Relaxed structures from a DFT study of interstitial H at the perfect 60° dislocation in Si (Fd-3m)

They can include metastable forms and reference structures, such as a clean host or a free molecule. Learned potentials proposed many of the starting structures, and made any amorphous part.

The defect in the dipole's cell (HSi576, charge +1), relaxed in r2SCAN:
577
Lattice="18.2425 -18.9558 -1.0481 21.6862 18.9558 0.6063 0 0 15.3992" pbc="T T T"
Si 23.816 -0.4 -0.181
Si 25.954 0.447 -0.191
Si 17.625 -2.762 -0.061
Si 19.831 -16.194 0.011
Si 22.115 -15.4 0.023
Si 22.254 -5.926 0.049
Si 15.476 -3.597 0.007
Si 22.096 -3.561 -0.034
Si 24.302 -2.738 -0.013
Si 15.485 -15.427 0.068
Si 15.635 -13.076 0.135
Si 22.274 -13.031 0.071
Si 24.547 -12.272 0.112
Si 17.843 -12.248 0.088
Si 17.887 -9.889 0.106
Si 24.588 -9.877 0.109
Si 20.099 -9.085 0.082
Si 13.498 -6.833 0.144
Si 20.044 -6.723 0.05
Si 26.825 -6.655 0.123
Si 15.639 -5.95 0.086
Si 29.04 -3.313 0.149
Si 11.3 -3.18 0.142
Si 13.539 -9.15 0.174
Si 26.843 -9.08 0.168
Si 29.076 -5.768 0.191
Si 11.34 -9.88 0.341
Si 10.894 -0.932 0.331
Si 31.46 -2.618 0.403
Si 32.228 -0.319 0.428
Si 9.128 -6.142 0.481
Si 38.817 -0.412 0.521
Si 34.511 0.401 0.522
Si 6.914 -6.784 0.603
Si 9.145 -3.857 0.586
Si 34.948 2.74 0.726
Si 4.998 -2.746 0.755
Si 30.791 3.843 0.897
Si 33.023 6.77 0.878
Si 5.441 -0.411 0.968
Si 7.714 0.309 1.038
Si 1.165 0.418 0.976
Si 30.809 6.129 1
Si 8.402 2.619 1.133
Si 28.597 9.866 1.14
Si 29.044 0.912 1.15
Si 28.638 3.161 1.341
Si 10.843 3.288 1.342
Si 10.84 5.741 1.296
Si 26.437 6.818 1.338
Si 13.082 9.056 1.316
Si 26.398 9.136 1.308
Si 24.306 13.066 1.349
Si 17.676 5.911 1.433
Si 24.295 5.937 1.396
Si 13.093 6.63 1.36
Si 19.888 6.706 1.432
Si 19.838 9.069 1.402
Si 15.341 9.855 1.373
Si 22.049 9.874 1.376
Si 22.101 12.234 1.396
Si 15.385 12.252 1.383
Si 17.666 13.004 1.408
Si 24.467 15.417 1.419
Si 15.621 2.724 1.495
Si 22.307 2.748 1.543
Si 17.829 3.545 1.515
Si 24.456 3.584 1.476
Si 17.895 15.364 1.532
Si 20.169 16.196 1.484
Si 13.975 -0.458 1.674
Si 20.536 -0.413 1.727
Si 16.113 0.387 1.663
Si 22.711 0.406 1.736
Si 27.178 -0.289 1.756
Si 18.762 -15.395 1.946
Si 18.752 -3.568 1.88
Si 25.523 -3.501 1.947
Si 14.376 -2.808 1.926
Si 20.935 -2.76 1.87
Si 16.526 -16.23 1.971
Si 18.929 -13.035 2.002
Si 21.168 -12.237 1.997
Si 21.216 -9.87 2.006
Si 16.794 -9.097 2.037
Si 23.453 -9.082 2.023
Si 16.735 -6.744 2.012
Si 23.411 -6.702 1.986
Si 18.919 -5.928 1.968
Si 25.644 -5.885 2.025
Si 12.365 -3.908 2.046
Si 27.755 -2.606 2.015
Si 14.575 -12.259 2.068
Si 14.61 -9.923 2.095
Si 27.969 -9.925 2.111
Si 30.219 -6.625 2.138
Si 12.435 -6.19 2.122
Si 10.236 -9.163 2.304
Si 32.508 -5.886 2.25
Si 32.633 -3.503 2.288
Si 31.172 0.71 2.261
Si 10.229 -6.863 2.366
Si 34.982 -2.746 2.359
Si 35.51 -0.421 2.442
Si 8.128 -2.951 2.546
Si 37.78 0.389 2.459
Si 5.866 -5.964 2.552
Si 5.942 -3.638 2.649
Si 33.956 3.617 2.67
Si 10.848 -0.899 2.776
Si 31.753 2.936 2.76
Si 34.056 5.947 2.774
Si 2.202 -0.395 2.902
Si 4.488 0.407 2.938
Si 8.571 -0.67 2.958
Si 4.958 2.744 2.995
Si 29.715 6.828 2.976
Si 29.697 9.131 3.036
Si 7.303 3.465 3.06
Si 7.419 5.856 3.093
Si 27.55 6.048 3.243
Si 9.708 6.596 3.198
Si 11.957 9.897 3.221
Si 25.309 9.935 3.227
Si 12.15 2.623 3.322
Si 14.285 5.875 3.306
Si 16.52 6.689 3.344
Si 23.19 6.727 3.319
Si 16.481 9.069 3.31
Si 23.137 9.081 3.295
Si 18.721 9.854 3.326
Si 18.775 12.223 3.339
Si 25.346 12.26 3.26
Si 21.017 13.027 3.33
Si 25.556 2.799 3.418
Si 14.396 3.492 3.384
Si 21.173 3.558 3.448
Si 27.644 3.722 3.373
Si 21.006 5.916 3.364
Si 21.215 15.386 3.405
Si 23.453 16.222 3.375
Si 12.691 0.304 3.503
Si 18.991 2.747 3.462
Si 17.22 -0.424 3.63
Si 19.383 0.401 3.623
Si 23.921 -0.389 3.683
Si 26.088 0.491 3.686
Si 22.1 -3.555 3.816
Si 17.631 -2.767 3.795
Si 24.313 -2.738 3.842
Si 19.825 -16.195 3.86
Si 15.467 -15.429 3.902
Si 22.107 -15.393 3.871
Si 22.271 -13.028 3.92
Si 17.84 -12.25 3.936
Si 20.098 -9.085 3.93
Si 20.045 -6.72 3.897
Si 15.638 -5.957 3.942
Si 22.257 -5.922 3.897
Si 15.486 -3.602 3.851
Si 11.224 -2.999 3.855
Si 15.63 -13.075 3.972
Si 24.545 -12.267 3.959
Si 17.886 -9.89 3.955
Si 24.589 -9.875 3.956
Si 26.845 -9.077 4.016
Si 13.511 -6.872 4.049
Si 26.831 -6.652 3.97
Si 29.081 -5.764 4.032
Si 29.072 -3.314 3.981
Si 13.542 -9.183 4.054
Si 11.336 -9.905 4.197
Si 31.499 -2.637 4.192
Si 32.06 -0.302 4.204
Si 9.137 -6.098 4.318
Si 34.403 0.414 4.327
Si 6.924 -6.758 4.445
Si 9.139 -3.799 4.41
Si 38.812 -0.429 4.368
Si 5.023 -2.748 4.623
Si 34.925 2.738 4.56
Si 33.014 6.742 4.736
Si 1.14 0.42 4.817
Si 30.801 3.782 4.77
Si 5.543 -0.423 4.86
Si 30.8 6.081 4.861
Si 7.886 0.289 4.976
Si 8.436 2.625 4.994
Si 28.6 9.889 4.984
Si 26.425 6.856 5.132
Si 26.395 9.167 5.128
Si 10.858 3.296 5.2
Si 10.847 5.746 5.15
Si 24.296 5.943 5.24
Si 13.097 6.634 5.211
Si 13.086 9.059 5.166
Si 15.342 9.857 5.225
Si 22.049 9.876 5.227
Si 15.391 12.249 5.226
Si 22.099 12.237 5.248
Si 24.31 13.063 5.21
Si 15.611 2.724 5.343
Si 28.716 2.983 5.326
Si 24.446 3.589 5.33
Si 17.673 5.907 5.284
Si 19.885 6.705 5.285
Si 19.837 9.07 5.253
Si 17.663 13.014 5.263
Si 17.836 15.379 5.316
Si 24.482 15.417 5.287
Si 20.12 16.187 5.324
Si 22.299 2.754 5.386
Si 17.826 3.539 5.366
Si 13.843 -0.503 5.497
Si 16.009 0.376 5.498
Si 20.547 -0.414 5.557
Si 22.71 0.411 5.55
Si 18.755 -3.572 5.733
Si 20.935 -2.761 5.718
Si 27.243 -0.318 5.678
Si 16.508 -16.23 5.812
Si 18.751 -15.4 5.794
Si 21.165 -12.241 5.847
Si 23.41 -6.706 5.836
Si 18.926 -5.93 5.818
Si 12.293 -3.739 5.809
Si 25.533 -3.509 5.796
Si 14.378 -2.811 5.764
Si 18.924 -13.04 5.852
Si 14.593 -12.275 5.922
Si 21.213 -9.873 5.856
Si 16.799 -9.095 5.887
Si 23.452 -9.086 5.873
Si 16.743 -6.741 5.862
Si 12.386 -6.064 5.938
Si 25.644 -5.891 5.874
Si 27.78 -2.638 5.857
Si 14.627 -9.949 5.955
Si 27.971 -9.918 5.96
Si 30.224 -6.615 5.983
Si 10.239 -9.146 6.145
Si 32.512 -5.871 6.088
Si 32.638 -3.481 6.122
Si 10.221 -6.843 6.205
Si 34.984 -2.752 6.19
Si 35.465 -0.417 6.246
Si 31.368 0.655 6.221
Si 37.754 0.388 6.285
Si 5.884 -5.96 6.407
Si 8.193 -2.951 6.418
Si 29.09 0.881 6.406
Si 5.99 -3.63 6.511
Si 33.999 3.624 6.533
Si 31.813 2.937 6.634
Si 34.072 5.951 6.63
Si 2.175 -0.393 6.728
Si 4.444 0.418 6.746
Si 4.955 2.749 6.835
Si 29.708 6.846 6.815
Si 8.775 -0.727 6.915
Si 7.302 3.48 6.9
Si 7.418 5.866 6.938
Si 29.701 9.147 6.876
Si 9.707 6.604 7.045
Si 27.573 3.891 7.136
Si 27.502 6.173 7.059
Si 23.143 9.083 7.145
Si 11.959 9.905 7.069
Si 25.327 9.909 7.086
Si 25.364 12.246 7.114
Si 12.153 2.592 7.181
Si 14.393 3.482 7.238
Si 14.282 5.868 7.158
Si 21.014 5.914 7.214
Si 16.516 6.685 7.195
Si 23.198 6.73 7.169
Si 16.479 9.065 7.158
Si 18.717 9.856 7.176
Si 18.771 12.224 7.186
Si 21.009 13.026 7.18
Si 21.184 15.386 7.237
Si 23.422 16.226 7.214
Si 18.994 2.747 7.312
Si 25.558 2.796 7.254
Si 21.178 3.554 7.301
Si 17.219 -0.42 7.446
Si 12.754 0.278 7.426
Si 23.817 -0.401 7.517
Si 19.394 0.4 7.453
Si 25.955 0.447 7.504
Si 17.624 -2.762 7.639
Si 19.824 -16.198 7.707
Si 22.111 -15.401 7.72
Si 20.043 -6.723 7.749
Si 22.253 -5.926 7.747
Si 15.475 -3.598 7.707
Si 22.095 -3.561 7.663
Si 24.3 -2.739 7.679
Si 15.482 -15.43 7.764
Si 15.636 -13.079 7.833
Si 22.273 -13.033 7.77
Si 24.547 -12.271 7.81
Si 17.841 -12.249 7.787
Si 17.887 -9.89 7.805
Si 24.59 -9.877 7.807
Si 20.098 -9.086 7.78
Si 13.498 -6.833 7.844
Si 26.835 -6.651 7.819
Si 15.639 -5.95 7.786
Si 29.086 -3.306 7.836
Si 11.301 -3.18 7.842
Si 13.538 -9.15 7.873
Si 26.846 -9.077 7.865
Si 29.087 -5.759 7.881
Si 11.34 -9.881 8.041
Si 31.533 -2.63 8.046
Si 10.896 -0.932 8.031
Si 32.23 -0.324 8.141
Si 9.128 -6.143 8.18
Si 38.8 -0.423 8.208
Si 34.504 0.401 8.211
Si 6.914 -6.785 8.302
Si 9.146 -3.857 8.286
Si 34.949 2.736 8.425
Si 5 -2.746 8.451
Si 30.793 3.839 8.595
Si 33.023 6.769 8.578
Si 5.443 -0.411 8.665
Si 7.716 0.31 8.736
Si 1.151 0.415 8.671
Si 30.809 6.126 8.701
Si 8.404 2.619 8.831
Si 28.597 9.865 8.839
Si 29.043 0.911 8.852
Si 28.639 3.16 9.04
Si 10.844 3.288 9.041
Si 10.841 5.742 8.995
Si 26.437 6.817 9.036
Si 13.084 9.058 9.012
Si 26.398 9.135 9.007
Si 24.305 13.066 9.047
Si 17.676 5.911 9.132
Si 24.295 5.937 9.094
Si 13.093 6.632 9.058
Si 19.887 6.707 9.131
Si 19.837 9.07 9.098
Si 15.34 9.858 9.072
Si 22.048 9.875 9.075
Si 22.098 12.235 9.092
Si 15.388 12.253 9.066
Si 17.661 13.019 9.111
Si 24.469 15.417 9.11
Si 15.622 2.724 9.195
Si 22.307 2.748 9.242
Si 17.829 3.545 9.215
Si 24.456 3.584 9.174
Si 17.831 15.387 9.161
Si 20.119 16.191 9.173
Si 13.976 -0.458 9.374
Si 20.535 -0.413 9.426
Si 16.114 0.387 9.363
Si 22.711 0.406 9.433
Si 27.175 -0.288 9.453
Si 18.761 -15.396 9.644
Si 18.752 -3.569 9.579
Si 25.52 -3.503 9.635
Si 14.376 -2.808 9.626
Si 20.935 -2.761 9.567
Si 16.524 -16.231 9.668
Si 18.929 -13.036 9.701
Si 21.167 -12.237 9.695
Si 21.215 -9.87 9.705
Si 16.793 -9.097 9.735
Si 23.453 -9.083 9.721
Si 16.735 -6.744 9.711
Si 23.41 -6.704 9.683
Si 18.919 -5.928 9.666
Si 25.642 -5.886 9.718
Si 12.365 -3.908 9.746
Si 27.751 -2.607 9.678
Si 14.575 -12.26 9.765
Si 14.61 -9.923 9.794
Si 27.969 -9.925 9.809
Si 30.218 -6.626 9.83
Si 12.435 -6.19 9.822
Si 32.507 -5.887 9.935
Si 10.236 -9.163 10.004
Si 32.629 -3.503 9.978
Si 34.981 -2.746 10.041
Si 31.172 0.711 9.963
Si 10.229 -6.863 10.066
Si 35.509 -0.422 10.13
Si 5.867 -5.964 10.25
Si 8.128 -2.951 10.245
Si 37.779 0.388 10.15
Si 5.942 -3.638 10.346
Si 33.955 3.615 10.367
Si 10.849 -0.899 10.475
Si 31.752 2.936 10.464
Si 34.056 5.946 10.474
Si 2.203 -0.395 10.591
Si 4.489 0.407 10.633
Si 8.571 -0.67 10.657
Si 4.958 2.744 10.691
Si 29.715 6.827 10.675
Si 29.697 9.13 10.735
Si 7.303 3.465 10.758
Si 7.419 5.855 10.791
Si 27.55 6.049 10.942
Si 9.708 6.596 10.896
Si 11.957 9.897 10.918
Si 25.309 9.934 10.926
Si 12.15 2.623 11.021
Si 14.285 5.875 11.004
Si 16.52 6.689 11.044
Si 23.19 6.727 11.018
Si 16.482 9.069 11.005
Si 23.138 9.081 10.993
Si 18.721 9.854 11.024
Si 18.775 12.223 11.029
Si 25.347 12.26 10.958
Si 21.018 13.026 11.029
Si 25.555 2.8 11.117
Si 14.396 3.492 11.084
Si 21.174 3.557 11.147
Si 27.643 3.723 11.07
Si 21.006 5.916 11.062
Si 21.218 15.386 11.069
Si 23.455 16.222 11.064
Si 12.691 0.305 11.203
Si 18.991 2.747 11.161
Si 17.22 -0.424 11.33
Si 19.383 0.4 11.323
Si 23.919 -0.39 11.381
Si 26.084 0.491 11.381
Si 22.1 -3.555 11.514
Si 17.633 -2.767 11.495
Si 24.313 -2.738 11.534
Si 19.832 -16.19 11.556
Si 15.467 -15.428 11.601
Si 22.112 -15.392 11.568
Si 22.272 -13.027 11.618
Si 17.84 -12.25 11.634
Si 20.098 -9.085 11.628
Si 20.045 -6.72 11.596
Si 15.639 -5.957 11.641
Si 22.257 -5.922 11.595
Si 15.487 -3.602 11.551
Si 11.223 -2.999 11.556
Si 15.628 -13.073 11.67
Si 24.545 -12.268 11.657
Si 17.886 -9.889 11.653
Si 24.586 -9.876 11.655
Si 26.841 -9.082 11.713
Si 13.511 -6.873 11.749
Si 26.82 -6.658 11.666
Si 29.067 -5.772 11.72
Si 29.012 -3.321 11.657
Si 13.542 -9.183 11.753
Si 31.403 -2.629 11.826
Si 11.337 -9.904 11.896
Si 32.052 -0.305 11.913
Si 9.137 -6.097 12.018
Si 34.407 0.405 12.017
Si 6.924 -6.757 12.144
Si 9.138 -3.798 12.11
Si 38.83 -0.417 12.055
Si 5.023 -2.748 12.32
Si 34.92 2.738 12.26
Si 33.013 6.743 12.436
Si 1.155 0.425 12.511
Si 30.798 3.785 12.47
Si 5.542 -0.423 12.557
Si 30.8 6.084 12.562
Si 7.885 0.288 12.674
Si 8.435 2.625 12.692
Si 28.6 9.89 12.683
Si 10.846 5.745 12.849
Si 26.425 6.857 12.832
Si 26.395 9.167 12.827
Si 10.858 3.296 12.899
Si 24.296 5.943 12.939
Si 13.097 6.632 12.909
Si 13.084 9.057 12.862
Si 15.343 9.853 12.924
Si 22.05 9.875 12.926
Si 15.388 12.248 12.907
Si 22.103 12.235 12.944
Si 24.312 13.062 12.909
Si 17.905 15.36 12.946
Si 15.611 2.724 13.042
Si 28.713 2.986 13.025
Si 24.446 3.589 13.029
Si 17.673 5.907 12.983
Si 19.886 6.704 12.984
Si 19.838 9.069 12.95
Si 17.67 12.999 12.965
Si 24.482 15.417 12.978
Si 20.175 16.192 13.01
Si 22.299 2.754 13.085
Si 17.826 3.539 13.065
Si 13.844 -0.503 13.197
Si 16.009 0.376 13.198
Si 20.547 -0.414 13.257
Si 22.71 0.411 13.25
Si 18.757 -3.572 13.433
Si 20.938 -2.761 13.418
Si 27.235 -0.314 13.376
Si 16.536 -16.191 13.512
Si 18.774 -15.382 13.493
Si 21.171 -12.234 13.547
Si 23.408 -6.706 13.535
Si 18.927 -5.93 13.518
Si 12.292 -3.739 13.509
Si 25.52 -3.51 13.495
Si 14.378 -2.812 13.463
Si 18.933 -13.027 13.551
Si 14.593 -12.274 13.622
Si 21.215 -9.868 13.556
Si 16.799 -9.095 13.587
Si 23.453 -9.084 13.572
Si 16.744 -6.741 13.562
Si 12.386 -6.064 13.638
Si 25.641 -5.892 13.574
Si 27.76 -2.634 13.556
Si 14.628 -9.948 13.655
Si 27.959 -9.929 13.659
Si 30.18 -6.644 13.68
Si 10.239 -9.145 13.844
Si 32.481 -5.951 13.786
Si 32.252 -3.597 13.813
H 33.771 -2.938 13.798
Si 10.221 -6.842 13.905
Si 35.416 -2.643 13.894
Si 35.55 -0.307 13.946
Si 31.359 0.662 13.918
Si 37.829 0.438 13.986
Si 5.884 -5.959 14.106
Si 8.19 -2.951 14.119
Si 29.082 0.884 14.105
Si 5.987 -3.629 14.211
Si 33.997 3.625 14.232
Si 31.811 2.941 14.336
Si 34.073 5.952 14.329
Si 2.178 -0.392 14.427
Si 4.447 0.418 14.446
Si 4.955 2.749 14.535
Si 29.706 6.849 14.514
Si 8.773 -0.727 14.615
Si 7.301 3.477 14.6
Si 7.415 5.863 14.637
Si 29.701 9.149 14.576
Si 9.704 6.597 14.745
Si 27.571 3.892 14.837
Si 27.501 6.175 14.759
Si 23.143 9.083 14.845
Si 11.947 9.882 14.768
Si 25.327 9.91 14.786
Si 25.365 12.247 14.814
Si 12.152 2.592 14.88
Si 14.392 3.482 14.937
Si 14.282 5.867 14.857
Si 21.015 5.914 14.913
Si 16.516 6.684 14.895
Si 23.199 6.73 14.869
Si 16.48 9.065 14.858
Si 18.72 9.85 14.875
Si 18.78 12.217 14.885
Si 21.018 13.021 14.88
Si 21.204 15.38 14.936
Si 23.436 16.226 14.913
Si 18.995 2.747 15.011
Si 25.557 2.797 14.955
Si 21.178 3.554 15.001
Si 17.219 -0.42 15.145
Si 12.754 0.278 15.125
Si 19.395 0.399 15.153
